Calculated properties

We ran r²SCAN on Ti$_{2}$Mn$_{3}$Si (P6$_{3}$/mmc) (spin-unpolarized) and found that its energy of formation is -0.30 eV/atom.
We ran r²SCAN+D3 on Cs2ScSbTe4 (P2/m) and found that its net moment is 0.00 μB/atom.
When cesium chromium trichloride (CsCrCl$_{3}$) (C2/c) is calculated with PBEsol+DMFT at 600 K, the mean lasting moment of the Cr atoms by DMFT is 3.9 μB.
When GeNCl (Pca2$_{1}$) is calculated with r²SCAN+D4, the density is 3.43 g/cm³ and the energy above competing phases is -6 meV/atom.